Computed values

Q: What does r²SCAN + Kubo-Greenwood on PBEsol geometries give for antisite mixing between the sublattices of TiSi [Pnma] (S = 0.90 on a scale from 0 (random) to 1 (ordered), ferromagnetic start, no lattice vibrations, directional average) (remark: not checked against measurements; may be somewhat high, as the method gives the perfect crystal a resistivity too; the host has few or slow carriers, so it may be off severalfold; this functional tends to overestimate metals' moments; relaxed without spin)?
A: The residual resistivity of one spin channel alone (spin parallel to the starting moments) is 330 μΩ cm and the residual resistivity of one spin channel alone (spin antiparallel to the starting moments) is 340 μΩ cm.

Task: estimate the LDA + Kubo-Greenwood on PBEsol geometries result for randomly placed Mn atoms on Mo sites in Mo [Im-3m] (3.0 per 100 lattice sites, begun with parallel moments, atoms at rest, averaged over directions) (remark: the extrapolation to zero broadening is over 20% unsure; functionals differ widely on it).
Answer: residual resistivity of one spin channel alone (spin parallel to the starting moments) 24 μΩ cm and residual resistivity of one spin channel alone (spin antiparallel to the starting moments) 1.5 μΩ cm